DFT results

gaseous AuF2⁻, singlet, anion of: gold difluoride
functional: ωB97X-D3(BJ)
zero-point energy: 0.084 eV

gaseous MoHF, name: fluorohydridomolybdenum
functional: ωB97X-D3(BJ)
zero-point energy: 0.185 eV

gaseous BCl(OEt), name: chloro(ethoxo)boron
functional: ωB97X-D3(BJ)
zero-point energy: 2.049 eV

gaseous SnCp(OH)⁻, doublet, rearranged, anion of: (cyclopentadienyl)(hydroxo)tin
functional: ωB97X-D3(BJ)
zero-point energy: 2.565 eV

gaseous Ga(OH2), name: aquagallium
functional: ωB97X-D3(BJ)
zero-point energy: 0.621 eV

gaseous W(CO)5(OH2)⁻, doublet, in loosely held pieces, anion of: aquapentacarbonyltungsten
functional: ωB97X-D3(BJ)
zero-point energy: 1.703 eV

gaseous SnCl4(PH3), name: tetrachloro(phosphine)tin
functional: ωB97X-D3(BJ)
zero-point energy: 0.877 eV

gaseous Hf(OH)⁺, singlet, cation of: hydroxohafnium
functional: ωB97X-D3(BJ)
zero-point energy: 0.348 eV

gaseous MoCl3(OMe), name: trichloro(methoxo)molybdenum
functional: ωB97X-D3(BJ)
zero-point energy: 1.248 eV

gaseous AlEt3⁻, doublet, anion of: triethylaluminium
functional: ωB97X-D3(BJ)
remark: the ion is at best metastable
zero-point energy: 5.232 eV

gaseous InHBr, name: bromohydridoindium
functional: ωB97X-D3(BJ)
zero-point energy: 0.143 eV

gaseous ZrCl4(AsH3)⁻, doublet, anion of: (arsine)tetrachlorozirconium
functional: ωB97X-D3(BJ)
zero-point energy: 0.782 eV

gaseous NiO⁺, quartet, cation of: nickel monoxide
functional: ωB97X-D3(BJ)
zero-point energy: 0.041 eV
harmonic wavenumber: 660 cm-1

gaseous Ni(CO)3(PMe3), name: tricarbonyl(trimethylphosphine)nickel
functional: ωB97X-D3(BJ)
zero-point energy: 3.794 eV

gaseous SnCl2(NCMe)⁺, doublet, cation of: (acetonitrile)dichlorotin
functional: ωB97X-D3(BJ)
zero-point energy: 1.346 eV

gaseous MoCl3(OtBu), name: (tert-butoxo)trichloromolybdenum
functional: ωB97X-D3(BJ)
zero-point energy: 3.550 eV